## Pt3CdAg (P2/m)
HSE06 results
cell volume per atom: 16.1 Å³/atom

## TiAu4 (I4/m), +1.5% [100] uniaxial strain, lateral dimensions fixed
r²SCAN+SOC results
DOS within ~0.2 eV of EF: 0.619 states/eV per atom

## Na2PbGeTe2Se2 (Fmm2)
PBEsol results
me*: 0.48 m_0

## B2PAs (P-4m2), sheared by +4.5% between the [100] and [001] axes
r2SCAN results
wavenumber of the lowest-lying optical phonon at the Brillouin zone centre (negative if imaginary): 260.6 cm-1
Tr(κL)/3 at room temperature: 363.5 W/(m·K)
lattice thermal conductivity κ⊥ (normal to c) at room temperature: 393.9 W/(m·K)
κL along the c axis at room temperature: 302.9 W/(m·K)
average lattice thermal conductivity of the isotopically pure crystal at room temperature: 387.8 W/(m·K)

## ZrNbGe2Sb2 (P4mm)
r2SCAN results
remark: without LO-TO splitting
maximum zone-center phonon frequency (no LO-TO splitting): 242 cm-1

## TiRhZn (P-3m1)
TM results
cell volume per atom: 14.3 Å³/atom

## IrIn2 (Fm-3m)
r2SCAN results
e-ph coupling constant: 0.348
electronic mean free path ℓ at room temperature: 14.30 nm

## CaCdCu4O6 (Pmm2)
WC results
DOS within ~0.4 eV of EF: 0.291 states/eV per atom

## Hf2Sn (I4/mmm), at the lattice parameters of Ti2Sn
PBEsol results
DOS within ~0.2 eV of EF: 0.518 states/eV per atom
mean magnitude of the group velocity on the Fermi surface: 3.393 10⁵ m/s
ħω_p (directional average): 3.100 eV
ωp (basal plane): 2.833 eV
ħω_p,c: 3.576 eV
orientation-averaged ρλ product: 24.55 10⁻¹⁶ Ω m²

## InGa3PSb3 (P3m1)
rVV10+SOC results
VRH shear modulus G: 24.36 GPa
VRH Young's modulus: 61.82 GPa
C11: 77.33 GPa
C12: 29.23 GPa
C13: 21.83 GPa
C33: 101.8 GPa

## RbCdP (P6_3/mmc)
PBEsol results
remark: doubtful: the gap is so narrow that the bands may be inverted
me*: 0.03 m_0

## CaRu2SiP (I4mm), at the lattice parameters of SrRu2SiP
AM05 results
DOS within ~0.2 eV of EF: 0.509 states/eV per atom